1. α-cristobalite SiO2(101) with 4.9 single Si-OH groups per nm², reaction O-HfCl3* + NH3 → O-HfCl2(NH2)* + HCl (co-reactant's ligand exchange; following O-H* + HfCl4 → O-HfCl3* + HCl; the grafted Hf is bonded to one O and one OH of the surface), slab model with a 1.63 nm² lateral cell: r2SCAN+rVV10 (remark: this method missed its lab check on barriers; the saddle may be that of another motion) activation energy from the adsorbed state 1.90 eV, apparent barrier referenced to separated reactants 0.66 eV, reverse activation barrier measured from the adsorbed final state 0.11 eV, overall energy barrier including desorption (largest rise from any state to a later one) 2.15 eV
2. bare W(110) surface, reaction MoCl5 → MoCl4* + Cl* at a full inhibitor layer of acetic acid (bound by AcOH → C2H3O2* + ½ H2; 7.4 per nm²), 1.48 nm² of surface per supercell: optB88-vdW//r2SCAN+rVV10 (remark: not checked against measurements; from a constrained structure, not a true saddle; the adsorbed precursor is ionized, so this holds only at about one per cell; the inhibitors move aside, over an unknown barrier) activation barrier from the adsorbed state 4.28 eV
3. amorphous Al2O3 with 7.2 F per nm², ligand transfer F* + SiCl3(CH3) → Cl* + SiFCl2(CH3), which hands Cl to a top Al atom (originally bonded to 2 O and 2 F), 1.11 nm² cell: HSE06-D3(BJ)//r2SCAN+rVV10 (remark: r2SCAN+rVV10 missed its lab check on barriers; one patch of a glass that a learned potential made; the barrier may be largely the molecule's release from another site; the surface is metastable, as it has a lower form) activation energy from the adsorbed state 0.75 eV, energy of the TS referenced to the separated reactants -0.07 eV, reverse reaction barrier with the products still adsorbed 0.78 eV, overall barrier including desorption (largest rise from any state to a later one) 0.75 eV
4. otherwise H-passivated Si(001)-2×1 surface with Ge as the topmost atomic layer, reaction SiHCl* → Si* + HCl(g) (elimination from an adsorbed fragment; the group's Cl leaves with one of its own H atoms) bridging neighbouring atoms of two dimers in one row (Ge and Ge), slab model with a 2.36 nm² lateral cell: r2SCAN+rVV10 (remark: not checked against measurements) activation energy 2.82 eV, reverse activation barrier measured from the adsorbed final state 0.95 eV
5. adsorbate-free Ge(001)-(2×1), reaction AsH3(g) → AsH2* + H* (dissociative adsorption; AsH2 goes to the Ge atom and H to the Sn atom) at the two atoms of one dimer (bare Ge and bare Sn), slab model with a 2.56 nm² lateral cell: rev-vdW-DF2//r2SCAN+rVV10 (remark: r2SCAN+rVV10 missed its lab check on barriers) activation energy from the adsorbed state 0.91 eV, apparent barrier referenced to separated reactants 0.25 eV, barrier for the reverse reaction 1.29 eV
6. Cu2O(100) with 5.6 bridging OH per nm² (a model of copper's native oxide), reaction Mo(NtBu)2(NMe2)2 → Mo(NtBu)2(NMe2)* + NMe2* (with further changes of bonds; Mo(NtBu)2(NMe2)2 = bis(tert-butylimido)bis(dimethylamido)molybdenum), 1.43 nm² cell: rev-vdW-DF2//r2SCAN+rVV10 (remark: r2SCAN+rVV10 missed its lab check on barriers; a lower path may exist) activation barrier from the adsorbed state 1.08 eV, transition-state energy referenced to the reactants at infinite separation 0.06 eV
7. dimerized Si(100)-(2×1) surface saturated with one H atom per dimer atom, reaction Si-H* + Ru(EtCp)(dmpd) → Si-Ru(EtCp)* + Hdmpd (Ru(EtCp)(dmpd) = (2,4-dimethylpentadienyl)(ethylcyclopentadienyl)ruthenium), 1.18 nm² of surface per supercell: HSE06-D3(BJ)//r2SCAN+rVV10 (remark: r2SCAN+rVV10 missed its lab check on barriers; crowded by its periodic images) activation barrier from the adsorbed state 1.72 eV, transition-state energy referenced to the reactants at infinite separation 0.94 eV
8. β-Si3N4(0001) with a mixed termination of 6.0 NH and 6.0 Cl per nm², etch step (*N)2(*NH)SiCl + HF(g) → (*N)2(*NH)SiF + HCl(g) (HF replacing Cl), simulation box with 1.50 nm² in-plane area: RPBE//r2SCAN+rVV10 (remark: r2SCAN+rVV10 missed its lab check on barriers) activation energy from the adsorbed state 1.82 eV, ΔE‡ measured from the separated reactants 1.82 eV, E(TS) − E(adsorbed products) 2.50 eV